| Compound | System | Theory | Remark | Result |
|---|---|---|---|---|
| amorphous SiO2 with 4.1 × 10¹⁴ F atoms/cm² | etch step (*O)3SiF + CH3F(g) → (*O)2SiF2 + *OCH3 (CH3F breaking the Si-O back bond), attack on the 1.61 Å bond of the Si with pre-reaction bonds to F (1.56 Å) and O (1.61, 1.62, 1.64 Å), in a cell of 1.45 nm² | HSE06-D3(BJ)//r²SCAN+rVV10 | one edge is a state of the slab's back; one patch of a glass that a learned potential made; one site of one small amorphous model; the surface is metastable, as it has a lower form | computed E_g of the thin slab before reaction, surface states included 7.63 eV; slab HOMO energy vs. vacuum before the reaction step -9.82 eV; energy of the lowest unoccupied state of the initial slab, referenced to vacuum -2.19 eV |
| β-Si3N4(0001) with 6.0 NH2 and 6.0 NH per nm² | reaction N-H* + Si(OMe)4 → N-Si(OMe)3* + MeOH (first ligand exchange), 1.50 nm² cell | HSE06-D3(BJ)//r²SCAN+rVV10 | - | computed thin-slab E_g including surface states prior to reaction 4.14 eV; slab HOMO energy vs. vacuum before reaction -4.87 eV; E_LUMO of the slab vs. vacuum (before the step) -0.73 eV; computed thin-slab band gap including surface states at the transition state 4.23 eV; computed final-state band gap E_g of the thin slab (with surface states, without any gas-phase product) 4.17 eV; energy of the slab's highest occupied state with respect to vacuum after reaction and desorption of any gaseous byproduct -4.95 eV |
| H-terminated Si(111) (one H per surface Si atom) | etch step (*Si)GeCl3 + HF(g) + H2O(g) → *SiH + GeCl3F(g) + H2O(g) (HF breaking the last Ge-Si back bond, with H2O as the proton's relay), simulation box with 1.15 nm² in-plane area | HSE06-D3(BJ)//r²SCAN+rVV10 | its k-points omit Γ, so the gap may be too wide | computed E_g of the thin slab before reaction, surface states included 1.85 eV; slab HOMO energy vs. vacuum before the reaction step -5.97 eV; energy of the lowest unoccupied state of the initial slab, referenced to vacuum -4.12 eV; computed band gap of the thin slab at the transition state, including surface states 1.58 eV; computed electronic gap of the thin product slab (surface states included, no gas-phase products present) 1.85 eV; E_HOMO − E_vac of the slab (after the step, any gaseous product desorbed) -5.30 eV |